NaCl (P42/mnm) / DFT-r2SCAN (remark: doubtful: two programs disagree under PBEsol) / lattice constant a 7.297 Å / lattice constant c 4.579 Å
InSn (C2/m) / DFT-HSE06 / volume 27.0 Å³ per atom
RbCO3 (R-3c), using the CsCO3 cell parameters / DFT-PBEsol (remark: doubtful: the average over energy may be far from the value at the Fermi level itself, and can even change the other way) / density of states within about 0.2 eV of the Fermi level 1.113 states/eV per atom
PbSnSSe (R-3m) / DFT-PBEsol (remark: without LO-TO splitting) / top optical phonon 224 cm⁻¹
ZnCdSSe (Pmc21) / PET-OMAD-S (machine-learned potential) / volume 23.4 Å³ per atom
VCu3 (Pm-3m) / optB88-vdW (remark: without LO-TO splitting) / top optical phonon 244 cm⁻¹
ZrRuCoSi2 (I-4m2) / LAK / energy of formation -0.70 eV per atom
YHBrI (P63mc), -2% [0001] uniaxial strain / HSE06+D3 / mean transverse strain 0.082 %
In3GaSe3S (Cm), +0.5% [001] uniaxial strain / r2SCAN+D3(BJ) / longest distance from Se to its first shell of neighbours 2.658 Å / mean transverse strain -0.125 %
Mg2CdPd3Zn2 (Immm) / SevenNet-0 (machine-learned potential) / lowest optical phonon at the zone centre (negative if imaginary) 46.14 cm⁻¹
β-LiAl, +1.5% isotropic strain within the (110) plane / BLYP / volume 17.0 Å³ per atom
ordered BaTe0.25Se0.75 (R-3m) / optB88-vdW / calculated smallest direct gap 2.089 eV
Hf8Rh2AgAu (I4/mmm), -3% isotropic strain within the (110) plane / PET-MAD-S 1.6 (machine-learned potential) / lowest optical phonon at the zone centre (negative if imaginary) 45.80 cm⁻¹
ScCuMnGe2 (I-4m2) / PET-OMat-S (machine-learned potential) / bulk modulus 103 GPa
Sc2InAlN4 (C2/m), -0.8% [100] uniaxial strain / DFT-PBEsol / volume 10.8 Å³ per atom
Pt2B (Pnnm) / DFT-PBEsol / bulk modulus 254 GPa